| Formula | Space group | Case | Theory | Remark | Result |
|---|---|---|---|---|---|
| H2 on Si-terminated Mo3Si(110) with 14.8 preadsorbed Si atoms per nm² | - | A = 1.35 nm² | RPBE//rev-vdW-DF2 | the same calculation in rev-vdW-DF2 missed its lab check on clean surfaces; the layer has a lower arrangement that the search missed; it binds differently on the clean surface | change in adsorption energy from the clean surface (positive if weaker) 0.18 eV |
| polar orthorhombic hafnia | Pca21 | vacancy–Si defect pair (V_{O}–Si_{Hf}), charge +1, spin 1/2, on the O site with 4 Hf at a mean 2.18 Å, about C1 symmetry, nucleus: O with 3 Hf at 2.04 to 2.14 Å, 5.08 Å from the atom with the most spin | r2SCAN on HSE06 geometries | the electron may be partly the host's own; in a test radical the isotropic part was over 25% off the all-electron value | isotropic ¹⁷O hyperfine coupling a -10.4 MHz; axial ¹⁷O hyperfine coupling b (A∥ = a + 2b) -1.88 MHz |
| bare (111) surface of cubic bixbyite In2O3 | - | C atom (bonded to 2 H, N and C; C-N 1.48 Å, C-C 1.52 Å) of intact adsorbed Hf(NEtMe)4, adsorbate coverage of 0.56 per nm² | r2SCAN ΔSCF on r2SCAN+rVV10 geometries | its lab check passed, but had no case like this | core-level C 1s binding energy (from the vacuum level of the adsorbate-free surface, calibrated to one measured line) 291.15 eV |
| amorphous-phase ZrO2 | - | one triplet O2 molecule, lowest-energy site in one cell, centered 2.26 Å from the nearest atom of the pristine glass, shortest O–O contact 2.31 Å | r2SCAN+rVV10 | not checked against measurements; a learned potential made the glass; the search can miss sites where the gas takes an electron or reacts | solution energy (from the free gas, negative if bound) 0.59 eV; zero-point correction to the solution energy 0.06 eV |
| gaseous SiH2(tBu) | - | name: (tert-butyl)dihydridosilicon | binary-encounter-Bethe (BEB) theory on G0W0 levels//ωB97X-D3(BJ) | not checked against measurements | electron-impact ionization rate coefficient (Maxwellian electrons, kT = 2 eV) 5.2e-16 m³/s; electron-impact ionization rate coefficient (Maxwellian electrons, kT = 3 eV) 3.8e-15 m³/s; electron-impact ionization rate coefficient (Maxwellian electrons, kT = 5 eV) 2.4e-14 m³/s; electron-impact ionization rate coefficient (Maxwellian electrons, kT = 10 eV) 1.2e-13 m³/s |
| Cl diffusion along the Σ11 (332)[1-10] symmetric tilt grain boundary in fcc Cu | - | - | PBEsol | the same calculation in r2SCAN missed its lab check | migration barrier of the pair of substitutional Cl and a vacancy on Cu sites (along [1-10]) 0.75 eV; migration barrier of the pair of substitutional Cl and a vacancy on Cu sites (along [11-3]) 1.28 eV; migration barrier of the Cl interstitial or interstitialcy (along [1-10]) 0.28 eV; migration barrier of the Cl interstitial or interstitialcy (along [11-3]) 1.51 eV |
| diffusion of the pair of substitutional B and a vacancy on Si sites along the coincidence interface of Si-terminated NiSi2(111) with Ti-terminated TiN(111) | - | surface cell ratio 7:12, misorientation 10.9°, ε1 = -2.8% and ε2 = -2.8% in TiN | PBEsol | the same calculation in r2SCAN missed its lab check; an idealized interface; a path might leave an antisite behind | migration barrier (along [-101]) 1.73 eV; migration barrier (along [1-21]) 1.73 eV; migration barrier in the easiest direction minus the bulk's 0.31 eV; migration barrier in the easiest direction minus the bulk's, plus the segregation energy -0.45 eV |
| InGaZnO4 | P2/m | Al on Zn's site next to a vacancy of In, with its cations ordered, on the In site with 6 O neighbours at a mean 2.19 Å, net spin 1 μB at charge +1 and 2 μB at charge 0, in a metastable form at charge +1 | HISS | the same atoms are lower as another defect; may be a broken-symmetry spin state; one charge is never the lowest (negative U); the spin is unsure; such values missed their lab check | vertical emission energy if radiative (electron capture at charge +1) 1.37 eV; vertical photoionization energy (hole release from charge +1) 2.68 eV |
| amorphous Ga-Zn-O with Ga:Zn = 5:1 | - | O atom (bonded to 3 Ga at 1.84 to 1.86 Å) (the higher in coupling of 2 such), melt-quench model no. 6, without defects | r2SCAN | such values missed their lab check; a learned potential made the glass | quadrupole coupling C_Q of ¹⁷O 6.12 MHz; field-gradient asymmetry η 0.35 |
| cadmium telluride | F-43m | fully relaxed (110)[1-10] shear deformation | r2SCAN | - | strain normal to the plane (at 21% shear strain) -2.9 %; strain normal to the plane (at 24.5% shear strain) -3.9 %; strain normal to the plane (at 28% shear strain) -5.0 %; strain normal to the plane (at 31.5% shear strain) -6.2 %; strain normal to the plane (at 35% shear strain) -7.5 %; strain normal to the plane (at 38.5% shear strain) -8.6 % |
| Zn/Zr co-doped rocksalt Al0.75Sc0.25N with 2.08% Zn and 2.08% Zr on the cation sites | - | 0 GPa, Al34Sc12ZrZnN48 quasirandom supercell, single configuration | r2SCAN+rVV10 | this method missed its lab check | energy relative to the wurtzite phase 165.5 meV per formula unit |
| a-SiO2 (4.1 OH/nm²) | - | band of the O-H stretch of hydrogen-bonded OH bonded to Si (the 2nd highest in wavenumber of 3 such; one mode per cell) at the reacting site after the step O-H* + SiMe3(OEt) → O-SiMe2(OEt)* + CH4, simulation cell of 1.5 nm² | rev-vdW-DF2 | not checked against measurements; one small patch, and a learned potential made the glass; the product may have lower forms | infrared intensity (per cell, field normal to the surface) 0.6 km/mol |